{"formula": "CuAg3Si2S2Se4", "sg": "P1", "xc": "PET-OMAD-S (machine-learned potential)", "formation enthalpy [eV per atom]": -0.3}
{"formula": "cubic Al3 In1 Pt4 Ta4", "sg": "P-43m", "xc": "DFT (LDA)", "remark": "doubtful: it includes the strain energy of another functional's geometry", "formation enthalpy [eV per atom]": -0.6}
{"formula": "cubic Nb1 W3 (110)", "sg": "Fm-3m", "case": "film 4.5 angstroms in thickness", "xc": "MS-PBEl", "remark": "doubtful: it includes the strain energy of another functional's geometry", "surface formation energy [J m-2]": 3.1}
{"formula": "Ti2IrRhCo2Al2", "sg": "P-4m2", "xc": "PBEsol+DMFT", "largest long-lived d-shell local moment in the paramagnetic state [Bohr magnetons]": 0.675, "highest instantaneous on-site magnetic moment of the d electrons [Bohr magnetons]": 1.550}
{"formula": "Ti2Te3", "sg": "R-3", "case": "I substituting for Te, 1 in 18", "xc": "r2SCAN+SOC", "remark": "doubtful: it includes the strain energy of another functional's geometry", "energy of substitution [eV]": 0.3}
{"formula": "monoclinic Cu2 Ni1 Sn4 (001)", "sg": "C2/m", "case": "film 15.4 angstroms in thickness", "xc": "HSE12", "near-Fermi-level density of states (DOS, window half-width ≈ 0.2 eV) [states/eV per atom]": 0.289}
{"formula": "tetragonal Au1 Mg1 Y2 (110)", "sg": "P4/mmm", "case": "film 12.9 angstroms in thickness", "xc": "DFT (r2SCAN)", "near-Fermi-level density of states (DOS, window half-width ≈ 0.2 eV) [states/eV per atom]": 0.891}
{"formula": "CoRh2S4", "sg": "Fd-3m", "xc": "DFT (r2SCAN)", "near-Fermi-level density of states (DOS, window half-width ≈ 0.4 eV) [states/eV per atom]": 0.602}
{"formula": "tetragonal Ca1 Ge1 Pd2 Si1", "sg": "P4/nmm", "case": "point defect Vac_Pd^{0} (5-fold site), supercell size: 30 atoms", "xc": "optB88-vdW", "near-Fermi-level density of states (DOS, window half-width ≈ 0.4 eV) [states/eV per atom]": 0.480}
{"formula": "trigonal I6 Mn1 Sb1 Tl1 (11-20)", "sg": "P312", "case": "film 15.0 angstroms in thickness", "xc": "hybrid DFT (HSE06)", "computed energy band gap [eV]": 3.0}
{"formula": "monoclinic Li2 Ni1 O3", "sg": "C2/m", "case": "point defect Cu_Ni, 1 out of 8", "xc": "DFT (r2SCAN)", "net μ_spin per cell [Bohr magnetons]": 1, "largest on-site spin moment [Bohr magnetons]": 0.474}
{"formula": "tetragonal Al2 As7 In5", "sg": "I-4m2", "case": "point defect Hg_In (site 1 of 3), 1 out of 10", "xc": "hybrid DFT (HSE06)", "remark": "doubtful", "net μ_spin per cell [Bohr magnetons]": 0.000, "largest on-site spin moment [Bohr magnetons]": 0.000}